LAK on r²SCAN geometries run on InGaZnO4 quenched into the amorphous state at 270 K ps⁻¹, Ga atom (bonded to 4 O; 3.49 Å from the defect) at an O vacancy (charge 0; the missing O was bonded to 2 In, 1 Ga and 1 Zn; nearest metals Zn at 1.8 Å, In at 1.9 Å, In at 2.7 Å, Ga at 3.3 Å and Ga at 3.5 Å) (remark: such values missed their lab check; a learned potential made the glass; includes a lasting rearrangement of the glass) finished: quadrupole coupling C_Q of ⁷¹Ga = 21.6 MHz